Simulation summary

tetragonal RbTl3S4 [No. 124] | r²SCAN+rVV10 | net magnetization: 0.00 μ_B/atom
cubic NH4MnF3 [No. 215] | r²SCAN+rVV10 | net magnetization: 0.00 μ_B/atom
GdTeI6 [P1] | r2SCAN meta-GGA | net magnetization: 0.88 μ_B/atom
alpha-NaAsF6 | r²SCANh | net magnetization: 0.00 μ_B/atom
cubic Co2ZrIn [No. 225] | DFT (PBEsol) | net magnetization: 0.26 μ_B/atom
orthorhombic K2ZrSiO5 [No. 62] | r2SCAN meta-GGA | net magnetization: 0.00 μ_B/atom
orthorhombic PtOF2 [No. 36] | r²SCAN+D4 | net magnetization: 0.00 μ_B/atom
monoclinic HoHfTa3C5 [No. 8] | DFT (PBE) (remark: 4f moments left out) | net magnetization: 0.00 μ_B/atom
cubic ThMnCo4 [No. 216] | r2SCAN meta-GGA | net magnetization: 1.54 μ_B/atom
Cs2KCdCl5 [Ima2] | r²SCAN+rVV10 | net magnetization: 0.00 μ_B/atom
monoclinic Na2CO3 [No. 12] | HSE06 hybrid DFT | net magnetization: 0.00 μ_B/atom
tetragonal LiBaCuS2 [No. 129] | r²SCAN+rVV10 | net magnetization: 0.00 μ_B/atom
orthorhombic Na2Ag2GeO4 [No. 50] | r2SCAN meta-GGA | net magnetization: 0.00 μ_B/atom
hexagonal SrRh3Sb2 [No. 191] | r2SCAN meta-GGA | net magnetization: 0.00 μ_B/atom
cubic LiAg2InF6 [No. 225] | r2SCAN meta-GGA | net magnetization: 0.00 μ_B/atom
tetragonal K3MnTe4Br [No. 140] | DFT (PBE) | net magnetization: 0.00 μ_B/atom